Within HSEsol, a (0 1 0)-oriented surface of MgSe$_2$Zn (Pmc2$_1$, no. 26) (t$_{film}$ = 21.3 Å) is found to have a VBM depth below vacuum of 6.51 eV.
A (001) film of KMnO4 (about 11 Å thick, with S for the outermost O) was studied in HSE06, where its VBM depth below vacuum equals 6.88 eV.
A (1 0 0)-oriented surface of OSrTeZn (Cmc2$_1$, no. 36) (t$_{film}$ = 6.4 Å) was studied in r2SCAN+rVV10, where its VBM depth below vacuum equals 5.05 eV.
Within r2SCAN, the (11-20) surface of NiCuF6 (R-3) (9.7 Å film) (remark: doubtful) is found to have a VBM depth below vacuum of 9.30 eV.
Within HLE16, the (11-20) surface of CsMgTlCl6 (P312) (6.6 Å film) is found to have a VBM depth below vacuum of 8.61 eV.
The (001) surface of CdHgTe2 (Pnma) (18.0 Å film) was studied in PBEsol, where its VBM depth below vacuum equals 4.91 eV.
A (0 0 1)-oriented surface of BrF$_2$NaSn (P2$_1$/m, no. 11) (t$_{film}$ = 7.7 Å) was studied in PBEsol, where its VBM depth below vacuum equals 5.65 eV.
Within SG4, a (0 1 0)-oriented surface of AlN$_6$Sc$_2$Y$_3$ (C2/m, no. 12) (t$_{film}$ = 14.7 Å) is found to have a VBM depth below vacuum of 2.67 eV.
A two-dimensional (2D) nanosheet of Ga$_3$In$_3$SeTe$_5$ (Cm, no. 8) (2-layer slab) was studied in mBEEF (remark: doubtful), where its VBM depth below vacuum equals 5.34 eV.
Within GAM, a (1 0 0)-oriented surface of Ag$_2$Ga$_2$SSe$_3$ (C2, no. 5) (t$_{film}$ = 5.4 Å) is found to have a VBM depth below vacuum of 5.84 eV.
A (0 1 0)-oriented surface of Hg$_2$S$_3$Zn (Cmc2$_1$, no. 36) (t$_{film}$ = 7.0 Å) was studied in HSEsol, where its VBM depth below vacuum equals 6.27 eV.
A (1 0 0)-oriented surface of PbS$_5$Sn$_4$ (I4, no. 79) (t$_{film}$ = 18.3 Å) was studied in MS1, where its VBM depth below vacuum equals 4.55 eV.
The (11-20) surface of Ba2CdZnO2S2 (P3m1) (4.1 Å film) was studied in PBEsol+D3(BJ), where its VBM depth below vacuum equals 4.06 eV.
A (1 1 0)-oriented surface of orthorhombic barium vanadium sulfide (t$_{film}$ = 23.0 Å) was studied in HISS (remark: doubtful), where its VBM depth below vacuum equals 4.66 eV.
Within HISS, the (010) surface of BiVO4 (Pbcn) (11.9 Å film) is found to have a VBM depth below vacuum of 8.89 eV.
Within WC, a (1 0 0)-oriented surface of Br$_3$INa (P$\bar{1}$, no. 2) (t$_{film}$ = 11.1 Å) is found to have a VBM depth below vacuum of 6.15 eV.